First-principles data

Formula; Space group; System; Method; Remark; Result
monoclinic hafnium dioxide; -; C–Si defect pair (C_O–Si_Hf), charge -2, on the O site with 4 Hf at 2.14 to 2.25 Å, atom: Hf with 6 O at 2.05 to 2.27 Å and 1 C at 2.27 Å, 2.3 Å from the defect; r2SCAN; -; "net Bader charge on Hf in the ground state 2.53 e; Bader charge difference Δq of Hf (defective minus pristine crystal) -0.12 e"
α-cristobalite SiO2(101) with 2.4 OSiMe3 and 2.4 OH per nm²; -; Hf atom (bonded to 4 Cl, and to O of the surface) of intact adsorbed HfCl4, coverage 0.61 per nm²; r²SCAN on r²SCAN+rVV10 geometries; one of several forms of this termination; "Hf Bader charge (ground state) 2.39 e; q_Bader(Hf) with the core hole (hole charge included) 2.40 e; screening electrons gained by the adsorbate with the core hole (Bader count, which overstates charge transfer) 0.19"
HZO; No. 7; N–vacancy defect pair (N_O–V_O), polar orthorhombic phase, alternating Hf and Zr (001) planes, charge state +1, at the O site coordinated by 2 Hf (2.04–2.13 Å) and 1 Zr (2.17 Å) and the O site coordinated by 2 Hf (2.13–2.25 Å) and 2 Zr (2.13–2.26 Å); r2SCAN; -; "Bader partial charge q on one hafnium atom lying 1.9 Å from the defect center 2.55 e; Bader partial charge q on one zirconium atom lying 2.0 Å from the defect center 2.58 e; Bader partial charge q on one oxygen atom lying 2.5 Å from the defect center -1.34 e; average Bader charge of 2 O atoms 2.7 Å from the defect center -1.33 e; Bader partial charge q on one hafnium atom lying 2.7 Å from the defect center 2.63 e; Bader partial charge q on one oxygen atom lying 2.8 Å from the defect center -1.33 e"
monoclinic HfO2(010) between TiN(001) electrodes with 3.7 more O per nm²; -; "Hf atom (bonded to 6 O at 1.99 to 2.21 Å; bonded to the added O; 3.1 Å into the monoclinic HfO2(010) from the electrode's outer plane) at interstitial O (1.7 Å into the monoclinic HfO2(010) from the electrode's outer plane) in a stack"; r2SCAN; "one small model of the interface; includes a wider rearrangement of the stack"; "Hf Bader charge (ground state) 2.70 e; electron gain Δn at the core-hole site (bands within ~1 eV of E_F) 0.35"
bare (0001) face of beta-Si3N4; -; Hf atom (bonded to 9 N of the surface) of the adsorbed product of the step HfCl3* → HfCl2* + Cl* (earlier: HfCl4 dissociates at its bond to Cl), surface concentration Γ = 0.67 nm⁻²; r²SCAN on r²SCAN+rVV10 geometries; "the surface is metastable, as it has a lower form; the product may have lower forms"; Hf Bader charge (ground state) 2.34 e